Computed values

Formula	Space group	Case	Theory	Remark	Result
gas-phase reaction Ru(C2Me2)(CO)4 → Ru(CO)4 + butyne	-	C2Me2: 2-butyne, butyne: 2-butyne	ωB97M-V//PBE0-D3(BJ)	this method missed its lab check	bond-breaking enthalpy at 298 K 109.6 kJ/mol; Gibbs free energy of reaction at 298 K and 1 bar 57 kJ/mol; Gibbs free energy of reaction at 500 K and 1 bar 21 kJ/mol; Gibbs free energy of reaction at 700 K and 1 bar -15 kJ/mol
clean Ru(0001) surface	-	reaction SiH3(NiPr2) → SiH2(NiPr2)* + H* (SiH3(NiPr2) = (diisopropylamino)silane) at a full inhibitor layer of (dimethylamino)trimethylsilane (bound by SiMe3(NMe2) → SiC5H14N* + ½ H2; 1.9 per nm²), in-plane cell area 1.57 nm², pressure of the gas 10 Pa	transition-state theory on rev-vdW-DF2//r²SCAN+rVV10	not checked against measurements; other bonds change too; the inhibitors move aside, over an unknown barrier; with estimated vibrations	log10 of the net rate per site in s⁻¹ at 150 °C, for this reaction in the absence of competing ones 4.3; log10 of the net rate per site in s⁻¹ at 250 °C, for this reaction in the absence of competing ones 4.3; log10 of the net rate per site in s⁻¹ at 350 °C, for this reaction in the absence of competing ones 4.3
amorphous In-Ga-Zn oxide (In:Ga:Zn = 3:1:2)	-	Ga atom (bonded to 4 O; 2.29 Å from the defect) at an O vacancy (charge +2; the missing O was bonded to 1 In, 2 Ga and 1 Zn; nearest metals Zn at 2.0 Å, In at 2.1 Å, Ga at 2.2 Å, Ga at 2.3 Å and In at 3.7 Å)	HSE06 on r²SCAN geometries	such values missed their lab check; a learned potential made the glass; includes a lasting rearrangement of the glass	quadrupole interaction constant C_Q of the ⁷¹Ga nucleus 30.7 MHz
MoO2 adsorbed on Si-terminated tetragonal MoSi2(112) precovered with 16.9 Si per nm²	-	1.24 nm² cell	rev-vdW-DF2	this method missed its lab check on clean surfaces; the surface itself rearranges; the layer rearranges into a lower form than its reference; the layer has a lower arrangement that the search missed	E_ads (negative if bound) -6.25 eV; E_ads − E_ads(clean surface), positive if weaker -0.18 eV
model native oxide of Cu: Cu₂O(100), bridging OH coverage 5.6 per nm²	-	reaction Hf(MeCp)2Me(OMe) → Hf(MeCp)2(OMe)* + Me* (Hf(MeCp)2Me(OMe) = methoxo(methyl)bis(methylcyclopentadienyl)hafnium), cell footprint 1.43 nm²	optB88-vdW//r²SCAN+rVV10	r2SCAN+rVV10 missed its lab check on barriers	activation barrier relative to the adsorbed state 1.22 eV; transition-state energy relative to the separated reactants -0.02 eV
alpha-GeTe	R3m	Hf on Ge's site	DD-RSH-CAM	-	distance between Hf and its nearest neighbor Te in the +2 charge state 2.89 Å; off-center displacement of Hf (charge state +2) 0.39 Å
a-WO₃ surface (4.1 OH nm⁻²) representing the native oxide of tungsten	-	dichlorobis(cyclopentadienyl)hafnium adsorbed, cell footprint 1.46 nm²	transition-state theory on ωB97M-V//r²SCAN+rVV10	not checked against measurements; one patch of a glass that a learned potential made	activation energy of non-dissociative desorption at 250 °C (Arrhenius) 0.95 eV; base-10 logarithm of the rate constant for desorption of the intact molecule in s⁻¹ at 150 °C 6.5; base-10 logarithm of the rate constant for desorption of the intact molecule in s⁻¹ at 250 °C 8.7; base-10 logarithm of the rate constant for desorption of the intact molecule in s⁻¹ at 350 °C 10.2; base-10 logarithm of the rate constant for desorption of the intact molecule in s⁻¹ at 450 °C 11.2
C at the coincidence boundary between Rh (111) and Ti (0001)	-	1.00 nm² of interface per solute atom, supercell with 16:13 surface cells, rotation angle 13.9°, in-plane strains in Ti of 1.6% and 1.6%	DFT (PBEsol)	the same calculation in r2SCAN missed its lab check; an idealized interface, with no sites tried inside the Ti; a lower structure may exist; the conductor would break within itself first	ΔW_sep per solute atom (Rice-Wang), solute on the Rh fracture surface, negative for embrittlement 0.01 eV
Ba-substituted polar orthorhombic ZrO₂ with Ba on 3.12% of cation sites and 1.56% of the O sites vacant to compensate it	-	(001) growth plane, -2% biaxial strain, disorder represented by a single quasi-random Zr₃₁BaO₆₃ supercell	DFT (PBEsol)	not checked against measurements	cell length a 5.170 Å; unit-cell parameter b 4.951 Å; unit-cell edge c 5.168 Å
amorphous form of InGaZnO₄	-	O atom (bonded to 1 In, 2 Ga and 1 Zn at 1.85 to 2.40 Å), pristine structure from quench run 1	r²SCAN with semicore states	such values missed their lab check; a learned potential made the glass	NQCC C_Q for ¹⁷O 3.99 MHz
amorphous HfO2 with 6.7 OH per nm²	-	reaction O-H* + HfCp(NMe2)3 → O-Hf(C5H5)(NMe2)2* + HNMe2 (HfCp(NMe2)3 = (cyclopentadienyl)tris(dimethylamido)hafnium) at a full inhibitor layer of isopropanol (bound by iPrOH + OH* → C3H7O* + H2O; 5.0 per nm²), less one molecule per cell,, 1.19 nm² cell, gas at 10 Pa	transition-state theory on HSE06-D3(BJ)//r²SCAN+rVV10	not checked against measurements; from a constrained structure, not a true saddle; one patch of a glass that a learned potential made; with estimated vibrations	decadic logarithm of the rate coefficient in s⁻¹ for reaction out of the adsorbed state at 250 °C -34.2
gaseous InMe(Me-amd)	-	name: (N,N'-dimethylacetamidinato)(methyl)indium	binary-encounter-Bethe (BEB) theory on Hartree-Fock orbitals with an ωB97M-V threshold	not checked against measurements	total electron ionization cross section at 50 eV 19.9 Å²; total electron ionization cross section at 70 eV 21.2 Å²; total electron ionization cross section at 100 eV 20.7 Å²; total electron ionization cross section at 200 eV 16.7 Å²; total electron ionization cross section at 500 eV 9.99 Å²; total electron ionization cross section at 1000 eV 6.12 Å²
the gas-phase dissociative ionization e⁻ + Co(CO)(NO)(PH3) → Co(CO)(NO)⁺ + PH3 + 2 e⁻	-	-	B2GP-PLYP-D3(BJ)//ωB97X-D3(BJ)	not checked against measurements	thermochemical reaction threshold ΔE(0 K) 8.45 eV
Ir	Fm-3m	free-standing 0.43 nm diameter [100] nanowire, 4 atoms per repeat	r2SCAN meta-GGA	-	fractional coordination loss 1 − ⟨Z⟩/Z_bulk of the ideal cut (neighbors within 3.27 Å) 58 %; share of atoms with fewer nearest neighbours than in the bulk (ideal cut) 100 %
elementary step SiI₂OH* + * → SiI₂* + OH* on tetragonal WSi₂(112) with Si termination	-	-	r²SCAN+rVV10//rev-vdW-DF2	not checked against measurements; a pose with a barely broken bond is lower	reaction energy for separately adsorbed reactants and products -0.30 eV
gadolinium-doped Hf₀.₅Zr₀.₅O₂, monoclinic P21/c polymorph, 6.25% cation-site substitution, 1.56% of O sites vacant as compensation	-	epitaxially strained to the (001) plane of the polar phase at -3% biaxial strain, in its own lowest-energy orientation, single Hf₁₅Zr₁₅Gd₂O₆₃ SQS	r2SCAN meta-GGA	not checked against measurements	energy difference from the polar Pca2_1 film, E − E_film(Pca2_1) -24.9 meV per formula unit
gaseous MoCp(CO)2	-	name: dicarbonyl(cyclopentadienyl)molybdenum	ωB97X-D3(BJ)	-	shortest centre–ligand Mo–C bond distance 1.963 Å; center-to-ligand d_max(Mo–C) 2.365 Å; C–Mo–C valence angle 81 °; C–Mo–Cp bond angle 122 °
freestanding Hf₀.₅Zr₀.₅O₂ membrane with (110) faces and 6 cation layers, derived from the tetragonal P42/nmc polymorph	-	indexed using lattice parameters 3.6, 3.6 and 5.2 Å, alternating planes of hafnium and zirconium, uptake of 2 NH₃ per 26 Å² cell on each face	one-shot HSE06 on r²SCAN+rVV10 orbitals and geometries	not checked against measurements; it may have no barrier to the lower form; only metastable	surface energy per unit area (mean of both faces, relative to the crystal and free NH3 at 0 K) 1.04 J m-2; ΔE vs. bulk m-phase (P21/c) and free NH₃ at 0 K 409.3 meV per cation; mean NH₃ uptake energy per molecule, relative to the adsorbate-free film (negative if downhill) -0.633 eV
initially bare Ge(100), with buckled dimers (p(2×2)), after adsorbing 1.6 O per nm²	-	1.28 nm² cell	rev-vdW-DF2//r²SCAN+rVV10	a rebuilt layer, which a real surface needn't reach; r2SCAN+rVV10 missed its lab check on level shifts	ΔE_vac vs. the unmodified surface (referenced to the potential deep in the slab) 0.21 eV
aqueous reaction of water with the SiGe model cluster GeF₃-SiH₃ that breaks the Ge–Si bond	-	associative pathway in pure water, 3 extra explicit H2O	ωB97M-V/SMD//B3LYP-D4	this method missed its lab check; ωB97M-V's barriers for Ge and SiGe are far above those from measured etch rates	free energy of activation ΔG_act (25 °C, max. rise from reactants or any prior minimum) 190.4 kJ/mol; log10 of the per-bond transition state theory rate in s⁻¹ at 25 °C in pure H2O -20.6
clean Mo(110) surface	-	reaction [C4H9O3P]H* + MoO2Cl2 → [C4H9O3P]MoOCl2(OH)* at a full inhibitor layer of butylphosphonic acid (bound by BuPO3H2 → PC4H10O3* + ½ H2; 5.9 per nm²), cell footprint 1.54 nm²	optB88-vdW//r²SCAN+rVV10	not checked against measurements; a higher saddle may lie on the way	transition-state energy relative to the separated reactants 2.23 eV
Si3Ge (P-4m2) with Bi on 12.5% of the Ge sites (1.5×10²¹ cm⁻³)	-	ordered alloy, periodic array of neutral dopants, at the undoped r2SCAN lattice, no spin-orbit coupling	HSE06 on r²SCAN geometries	not checked against measurements; the Fermi level is uncertain; the sampled k-points may miss some valleys	Fermi level position above the CBM 0.758 eV
gaseous WOCl4	-	-	PBE0-D3(BJ)	-	molecular dipole moment 0.58 D; energy of the highest occupied molecular orbital -8.94 eV; calculated HOMO/LUMO gap, ΔEH-L 4.01 eV; zero-point energy (ZPE) 23.2 kJ/mol; standard absolute molar entropy, 298 K 383 J/(mol K); calculated harmonic wavenumber of the strongest IR absorption band 391 1/cm
gas-phase conversion of Zn(C₂H₅)₂ to Zn(C₂H₅)(CH₃O) via protonolysis by CH₃OH with release of C₂H₆	-	-	PBE0-D3(BJ)//ωB97X-D3(BJ)	-	molar reaction enthalpy ΔrH at T = 298 K -68.5 kJ/mol
F on Se's site in free-standing monolayer MoSSe (Janus 2H)	-	-	HSE06 hybrid DFT	a charge is only barely stable; such values missed their lab check	(0/1-) level relative to the valence band maximum 2.04 eV; (0/1-) level's depth below the conduction band minimum 0.06 eV; (0/-1) charge transition level relative to the vacuum level -4.03 eV
SnF₄ (001)	-	ligand transfer F* + SiCl4 → Cl* + SiFCl3, which hands Cl to a top Sn atom (originally bonded to 6 F), simulation cell with a 1.65 nm² cross-section parallel to the surface	RPBE//r²SCAN+rVV10	not checked against measurements	adsorption energy E_ads prior to reaction, with negative values for exothermic adsorption 0.42 eV; reaction energy from the separated reactants to the separated products -0.67 eV; energy of the adsorbed product state with respect to the separated reactants -0.38 eV; energy to desorb the gaseous product -0.29 eV
the reaction Co(Me-amd)2(g) + SiHCl3(g) → CoSi(s) + 2 CH3NCNCH3(g) + C2H4(g) + 3 HCl(g)	-	Me-amd: N,N'-dimethylacetamidinate	optB88-vdW//rev-vdW-DF2	this method missed its lab check, putting depositions too far uphill	E_elec(products) − E_elec(reactants) 3.72 eV; Gibbs free energy of reaction at 200 °C and 1 bar partial pressure of each gas 0.63 eV; Gibbs free energy of reaction at 300 °C and 1 bar partial pressure of each gas 0.06 eV; Gibbs free energy of reaction at 400 °C and 1 bar partial pressure of each gas -0.50 eV
polar orthorhombic (Pca21) HfO2 with Ta on 3.12% of the cation sites and N on 1.56% of the anion sites	-	stress-free, one quasi-random Hf31TaO63N cell, single domain, axis 1 the long one and 3 along the polarization as counted from fluorite	DFT-LDA	not checked against measurements	33 component of the piezoelectric strain tensor d -2.3 pm/V; 31 component of the piezoelectric strain tensor d -1.7 pm/V; 32 component of the piezoelectric strain tensor d -1.8 pm/V; 15 component of the piezoelectric strain tensor d -1.9 pm/V; 24 component of the piezoelectric strain tensor d 7.6 pm/V; film piezoelectric modulus d33,f under substrate clamping, along c -3.46 pm/V
wurtzite ZnO with Hf on 2.08% of the cation sites and compensating vacancies on 2.08% of the cation sites	-	stress-free, one quasi-random Zn46HfO48 cell, single domain	DFT (PBEsol)	not checked against measurements; the gap is narrow, which makes responses unsure	elastic constant C11 190 GPa; elastic constant C12 117 GPa; elastic constant C13 99 GPa; elastic constant C33 186 GPa; elastic constant C44 35 GPa
In-Ga-Zn oxide (amorphous, 2:2:1 metal atomic ratio)	-	In atom (with a share of the trapped electrons; neighbours O at 2.21, 2.21 and 2.26 Å; nearest metal In at 3.15 Å; 3.88 Å from the defect) at interstitial H (charge -1; as a hydroxyl; nearest metals In at 2.6 Å, In at 2.6 Å, In at 2.8 Å, Zn at 3.1 Å and In at 3.2 Å)	r2SCAN meta-GGA	not checked against measurements; a learned potential made the glass; metals trap two of the electrons, and in HSE06 such forms are almost never as stable as charge +1; includes a lasting rearrangement of the glass; without the cell's charged background, about 0.2 eV higher per unit of positive charge; with the core hole its sign may differ	initial-state chemical shift of the In 1s binding energy from its mean in the defect-free film 0.44 eV; ΔEB(In 1s, initial state) with respect to the same site in the defect-free cell 0.04 eV
bare Cu(111)	-	reaction [C5H7O2]* + Hf(NMe2)4 → NMe2* + [C5H7O2]Hf(NMe2)3* (Hf(NMe2)4 = tetrakis(dimethylamido)hafnium) at a full inhibitor layer of acetylacetone (enol) (bound by Hacac → C5H7O2* + ½ H2; 2.7 per nm²), less one molecule per cell,, 1.48 nm² cell, gas at 10 Pa	transition-state theory on rev-vdW-DF2//r²SCAN+rVV10	not checked against measurements; from a constrained structure, not a true saddle; with estimated vibrations	log10 of the forward rate per site in s⁻¹ at 250 °C, ignoring the reverse reaction 3.3
Si₂N₂O	No. 36	nitrogen vacancy, charge -2, spin 1/2, about C1 symmetry, nucleus: Si with 1 O at 1.68 Å, 2 N at 1.78 to 1.82 Å and 1 Si at 2.36 Å, 2.36 Å from the atom with the most spin	r²SCAN on HSE06 geometries	the isotropic part lacks core polarization	isotropic part of the ²⁹Si hyperfine tensor -32.4 MHz; anisotropic part b of the silicon-29 hyperfine interaction (where A∥ = a + 2b) -9.86 MHz